Computed values

With rev-vdW-DF2, we obtain for solid C10H24Cl2GeN6 (SMILES CN(C)C(=[N][Ge]([Cl])([Cl])[N]=C(N(C)C)N(C)C)N(C)C) (molecular crystal, space group P21/c, 4 formula units per primitive cell) (remark: this method missed its lab check on differences between like compounds; probably too high, as the crystal has no thermal expansion or disorder) an entropy change on sublimation at 298 K and 1 bar of 249 J/(mol K).
With rev-vdW-DF2, we obtain for Al(C2H5)3 adsorbed on the Al/Ni-terminated (110) surface of NiAl precovered with 2.4 dmap per nm² (1.64 nm² cell, dmap: 1-dimethylamino-2-propoxide) (remark: this method missed its lab check on clean surfaces; it may split as it lands; the layer has a lower arrangement that the search missed; the clean surface's cell may differ in width; it binds differently on the clean surface) a change in adsorption energy relative to the clean surface (positive = weaker binding) of 0.65 eV.
Calculations on As on Ge's site next to Sb on Ge's site in diamond-cubic Ge [Fd-3m] (at the measured lattice, charge 0, atom: Ge with 1 As at 2.43 Å and 3 Ge at 2.45 to 2.46 Å, 2.4 Å from the defect) with PBEsol ΔSCF on r²SCAN geometries (remark: such values missed their lab check; one k-point can split like atoms by about 0.3 eV) yield a ΔBE(Ge 2p) vs. defect-free bulk of 0.03 eV.
With PBEsol ΔSCF on r²SCAN+rVV10 geometries, we obtain for a C atom (in C2H6Al; bonded to 3 H and Al; C-Al 1.95 Å) of the adsorbed product of the step O-H* + AlMe3 → O-AlMe2* + CH4 on TiN(111) covered by 2/3 ML O + 1/3 ML OH, both on the N sites that continue the bulk lattice (coverage 1.08 per nm²) (remark: not checked against measurements; an idealized termination; the product may have lower forms; the hole is probably overscreened in this small cell) a C 1s CLS (reference: C bonded to 3 H and Al in TMAl gas, WF of the adsorbate-free surface added) of -2.55 eV.